Computed values

crystal	space group	theory	absorption edge at α = 10 μm⁻¹ [eV]	optical reflectivity at a wavelength of 589 nm [%]	refractive index at 589 nm	Im(ñ) at 589 nm	refractive index at 193 nm	Im(ñ) at 193 nm
Au2K2Se4Ti	C222	DFT-r2SCAN	1.974	31.45	3.375	0.743	2.055	1.273